[r2SCAN+rVV10] an α-In2Se3-type monolayer of Ga2Se3, relaxed from a polar start, fourfold metal below and sixfold above (remark: not checked against measurements): minimum Ga–Se distance for 4-fold coordinated Ga = 2.32 Å, maximum Ga-Se distance for Ga with 4 neighbors = 2.46 Å, minimum Ga–Se distance for 6-fold coordinated Ga = 2.50 Å, maximum Ga-Se distance for Ga with 6 neighbors = 2.70 Å